| compound | space group | system | theory | remark | result |
|---|---|---|---|---|---|
| Y5PtAu4 | P4/mmm | (110) surface, 7.5 Å film | vdW-DF3-opt2 | - | density of states N(E) averaged over approximately E_F ± 0.2 eV 0.876 states/eV per atom |
| Co7PtSi3Ge | No. 6 | V_{Si}⁰ (site 2 of 3), 24-atom cell, from the pure elements | DFT-HSE06 | doubtful: it includes the strain energy of another functional's geometry | E_f 0.6 eV |
| Sn3ZnO4 (tin zinc oxide) | No. 38 | 2D sheet, 3 layers | DFT (LDA) | - | calculated lowest direct band-gap energy E_dir 1.490 eV |
| SnSe (tin selenide) | No. 11 | 2D sheet, 4 layers | DFT (LDA) | doubtful: the cells may differ in a second way, such as a distortion that only some of them made, so their differences needn't come from the stated change | reciprocal of the direction-averaged inverse hole effective mass 0.148 m_0 |